First-principles data

At the LAK on r²SCAN geometries level, an In atom (neighbours O at 2.05, 2.12, 2.16, 2.29 and 2.44 Å; nearest metal Ga at 2.98 Å; 2.03 Å from the defect) with the most spin in its sphere at an O vacancy (charge +1; the missing O was bonded to 2 In and 2 Ga; nearest metals In at 2.0 Å, Ga at 2.1 Å, Ga at 2.3 Å, In at 2.6 Å and Zn at 2.9 Å) in a-InGaZnO$_4$ (remark: a learned potential made the glass; it may ionize in a larger cell; this form is never the stable one in HSE06) shows a s-orbital spin population in the atom's PAW sphere of 0.060 electrons, a n$_p$↑ − n$_p$↓ within the atomic PAW sphere of 0.047 electrons and an on-site d spin population (PAW sphere) of 0.009 electrons.